First-principles data

Task: estimate the rev-vdW-DF2//r2SCAN+rVV10 result for the ligand transfer F* + Sn(acac)2 → acac* + SnF(acac), which hands acac to a top Ga atom (originally bonded to 5 F) on amorphous GaF₃ model (surface area of 1.39 nm² per cell) (remark: r2SCAN+rVV10 missed its lab check on barriers; a lower path may exist; one site of one small amorphous model).
Answer: activation energy from the adsorbed state 0.65 eV, relative energy of the transition state, with the separated reactants as zero -0.86 eV and reverse activation energy from the adsorbed products 1.07 eV

Q: What does DFT (r2SCAN) give for an extra Co atom in amorphous Na2Si2O5 (charge +3, mean over cells' lowest sites) (remark: this method missed its lab check; a learned potential made the glass)?
A: The nearest-neighbor distance of Co is 1.81 angstrom.

Task: estimate the PBEsol ΔSCF on HSE06 geometries result for a Hf atom (bonded to 6 O at 2.01 to 2.60 Å; 2.4 Å from the defect's centre; 0.6 Å into the amorphous HfO2 from the interface) at an O vacancy (charge +2; at the interface) in a stack of amorphous In₂O₃ with an amorphous HfO₂ overlayer (remark: atoms' shifts narrowly missed their lab check; one small model of the interface; includes a wider rearrangement of the stack; the frozen core made Hf's shifts 21% too large in test molecules).
Answer: Hf 4f chemical shift relative to the same atom in the absence of the defect 0.40 eV, initial-state term of ΔE_B(Hf 4f) relative to the same atom in the defect-free model 0.42 eV and final-state contribution to the Hf 4f core-level shift relative to the same atom without the defect -0.02 eV

Q: What does PBEsol on HSE06 geometries give for a C vacancy (charge +1; spin moment 1 μB; 2.2 Å into the 4H-SiC from the interface; nearest its centre are O at 0.3 Å, Si at 1.9 Å and Si at 1.9 Å) in a stack of SiO₂ film on (112̄0)-oriented 4H-SiC (remark: atoms' shifts narrowly missed their lab check; one small model of the interface; atoms move off their sites)?
A: The initial-state O 1s BE with the defect minus that without it, for one atom 0.3 Å from the defect center is 2.56 eV, the defect-induced Si 2p core-level binding energy shift (initial-state approximation, mean of 2 atoms at 1.9 Å from the defect centre) is 1.30 eV, the initial-state Si 2p BE with the defect minus that without it, for one atom 2.0 Å from the defect center is 1.20 eV, the initial-state Si 2p BE with the defect minus that without it, for one atom 2.6 Å from the defect center is 0.32 eV, the initial-state C 1s BE with the defect minus that without it, for one atom 2.8 Å from the defect center is -1.00 eV and the initial-state C 1s BE with the defect minus that without it, for one atom 2.9 Å from the defect center is 0.73 eV.

Q: What does DD-PBE0 give for diffusion of the pair of substitutional As and a vacancy on Si sites along the Σ5 (001) twist grain boundary in diamond-cubic Si (net charge 0 e) (remark: not checked against measurements)?
A: The energy barrier to migration along [1̄30] is 2.38 eV.

Q: What does HSE06 ΔSCF on r2SCAN+rVV10 geometries give for an O atom (bonded to Ru, and to As and Ga of the surface) of intact adsorbed RuO4 on bare GaAs(110) (coverage 0.74 per nm²) (remark: its lab check passed, but had no case like this; partly dissociated, with a bond stretched by over 18%; a bond of the surface opens; less sure, as electrons probably drifted into a level that the hole pulls down)?
A: The O 1s binding energy (referenced to the vacuum level of the adsorbate-free surface, calibrated to one measured line) is 535.81 eV.

Task: estimate the optB88-vdW on rev-vdW-DF2 geometries result for an ordered monolayer of the phosphonic acid C4H11O3P (R-PO(OH)2 → RPO3* + H2, R = butyl) on adsorbate-free Au(111) surface (3.43 molecules/nm², 1 per cell) (remark: this kind of calculation missed its lab check; such changes were mostly too negative; noisy by about 0.05 eV; without the herringbone reconstruction).
Answer: work function shift ΔΦ on coating 0.32 eV

Q: What does HSE06 on r2SCAN geometries give for an O atom (bonded to 3 Ga; 3.43 Å from the defect) at an O vacancy (charge 0; the missing O was bonded to 3 Ga; nearest metals Ga at 1.4 Å, Ga at 1.5 Å, Ga at 2.8 Å, Ga at 3.2 Å and Ga at 3.3 Å) in Ga₂O₃ with an amorphous structure (remark: such values missed their lab check; a learned potential made the glass)?
A: The C_Q(¹⁷O) is 5.63 MHz.

Q: What does DFT (r2SCAN) give for a Zn atom (bonded to 4 O at 1.92 to 2.00 Å) (the lower in coupling of 2 such) in amorphous InZnO_x (In/Zn = 1/5) (defect-free quenched configuration #5) (remark: such values missed their lab check; a learned potential made the glass)?
A: The C_Q(⁶⁷Zn) is -15.5 MHz and the asymmetry parameter η of the electric field gradient tensor is 0.53.

Q: What does PBEsol on r2SCAN geometries give for an extra Au atom in amorphous NbN (relaxed from the largest voids, mean over sites) (remark: not checked against measurements; a learned potential made the glass; the glass settled further at some sites)?
A: The solution energy with bulk gold as the reference state is 1.25 eV.

Q: What does hybrid DFT (HSE06) give for the N_O–F_O complex in HfO₂ (#29) (charge -1, spin 1/2, on the O site with 3 Hf at a mean 2.10 Å and the O site with 4 Hf at a mean 2.18 Å, about C1 symmetry, nucleus: Hf with 7 O at 2.06 to 2.20 Å, 3.3 Å from the atom with the most spin) (remark: hardly checked against measurements for such a metal; this charge is never the stable one; the electron may be partly the host's own; the orbital term is left out, and may be large; the isotropic part lacks core polarization)?
A: The ¹⁷⁷Hf Fermi contact hyperfine interaction is -10.2 MHz and the ¹⁷⁷Hf anisotropic hyperfine parameter b (A∥ = a + 2b) is 2.18 MHz.

Task: estimate the rev-vdW-DF2//r2SCAN+rVV10 result for WCl5 adsorbed on Ge(100)-(2×1), with one H on each dimer atom (coverage 0.78 per nm², intact) (remark: not checked against measurements).
Answer: binding energy to the surface (negative if bound) -0.83 eV